Task: estimate the DD-PBE0 on HSE06 geometries result for Au<sub>i</sub> in silicon (charge 0, spin 1/2, about Td symmetry, nucleus: Au with 10 Si at 2.49 to 2.79 Å, part of the defect and with the most spin) (remark: transition-metal guests' couplings missed their lab check; this charge is never the stable one; probably depends on the cell's size).
Answer: isotropic ¹⁹⁷Au hyperfine coupling a 761 MHz and axial ¹⁹⁷Au hyperfine coupling b (A∥ = a + 2b) 0.00 MHz

Q: What does DD-PBE0 on HSE06 geometries give for Au<sub>Zn</sub> in zinc oxide (charge +2, spin 1/2, about Cs symmetry, nucleus: Au with 5 O at 2.01 to 2.31 Å, part of the defect, 2.31 Å from the atom with the most spin) (remark: transition-metal guests' couplings missed their lab check; the orbital term is left out, and may be large)?
A: The isotropic ¹⁹⁷Au hyperfine coupling a is -20.4 MHz and the axial ¹⁹⁷Au hyperfine coupling b (A∥ = a + 2b) is 10.9 MHz.